{"formula": "Ba2PtAuAl4", "sg": "Amm2", "case": "(010) surface, 10.7 Å film", "xc": "DFT-HSE06", "calculated electronic band gap [eV]": 0.00}